| compound | symmetry | case | functional | remark | result |
|---|---|---|---|---|---|
| K2Na3H5 | C2/m, No. 12 | - | r2SCAN+SOC | - | hole mass (harmonic mean over directions) 2.214 m_e |
| Mg2AsP7 | P1, No. 1 | (001) in-plane biaxial strain of +2%, no out-of-plane cell relaxation | DFT (LDA) | - | energy relative to the unstrained cell 6.609 meV/atom; mean in-plane stress, positive in tension 2.577 GPa |
| molybdenum dinitride | P-6m2, No. 187 | 5 GPa | PET-MAD-S 1.6 (machine-learned potential) | - | volume 9.2 Å³ per atom |
| Sc2AgIn | P4/mmm | at 1 GPa | DFT-PBEsol | doubtful; without LO-TO splitting | top optical phonon 222 cm⁻¹ |
| KLiNb2O6 | R3m, No. 160 | - | hybrid DFT (HSE06) | - | theoretical band gap 3.98 eV |
| Cs2K2Mg4SbAs3 | I4mm, No. 107 | - | mBEEF | - | volume 31.2 Å³ per atom |
| HgCdTe2 | Pmc21, No. 26 | - | DFT (LDA) | doubtful: the gap is so narrow that the bands may be crossed or inverted | theoretical band gap 0.03 eV |
| NaTlTe2 | P-4m2, No. 115 | - | hybrid DFT (HSE06) | - | density 5.046 g/cm³; mean distance to the nearest neighbour 2.919 Å; lattice constant a 4.609 Å; lattice constant c 7.475 Å; mean distance from the Tl site to its 4 nearest neighbours 2.868 Å |